tetragonal WSi2 in I4/mmm, (001) surface, 15.7 Å film
functional: DFT (PBE)
work function Φ: 4.50 eV
experiment: WSi2 (I4/mmm): work function = 4.7 eV (300 K)

Ga2AlAsSb2 in Cm, neutral V_As center (site 2 of 2), relative to the pure elements, supercell of 36 atoms
functional: revTPSS
remark: doubtful: it includes the strain energy of another functional's geometry
E_form: 3.03 eV

CsLaNF in R3m, (11-20) surface plane, 7.7 Å thick layer
functional: PBE0@PBE
theoretical band-gap energy: 2.20 eV

gamma-InSe in R3m, two-dimensional crystal, thickness of 2 layers
functional: rev-vdW-DF2
VBM depth below vacuum: 5.82 eV

Ge5Si2C in P3m1
functional: r2SCAN meta-GGA
remark: doubtful: it includes the strain energy of another functional's geometry
ΔHf: 0.35 eV atom⁻¹

Ba5Al5Pb in P-6m2, neutral Pb_i center, relative to the pure elements, supercell of 33 atoms
functional: DFT (PBE)
E_form: 0.80 eV

rutile SnO2 in P42/mnm, (100) surface, 4.8 Å film
functional: DFT (PBEsol)
theoretical minimum direct band gap: 1.932 eV
experiment: bulk SnO2 (tetragonal, P42/mnm): band gap = 3.6 eV

PbBi2Te4 in R3m, neutral Bi_Pb center, 28-atom simulation cell
functional: rev-vdW-DF2
mean outward NN displacement Δr around the defect: -0.040 Å
largest displacement magnitude among host-lattice atoms: 0.085 Å

ZrSi2N4 in Pm, O_N center (site 3 of 8), O doping level: 6.25%
functional: DFT (PBE)
cell length a: 7.773 Å
b-axis length: 3.062 Å
c lattice constant: 7.845 Å
average distance from the dopant atom to the nearest neighboring atom: 1.651 Å
relative change in mean atomic volume: -1.750 %

CaScPt4 in F-43m, neutral Pt_Sc center, 24-atom simulation cell
functional: DFT (PBEsol)
mean outward NN displacement Δr around the defect: -0.022 Å
largest displacement magnitude among host-lattice atoms: 0.183 Å

monoclinic NbTe2 in C2/m, neutral V_Te center (site 3 of 3), 27-site supercell, μ_Nb at the Nb-rich limit
functional: r2SCAN meta-GGA
remark: doubtful: it includes the strain energy of another functional's geometry
E_form: 1.92 eV

β-Ga2O3, (100) surface plane, 11.9 Å thick layer
functional: HSE06@PBE
VBM depth below vacuum: 8.33 eV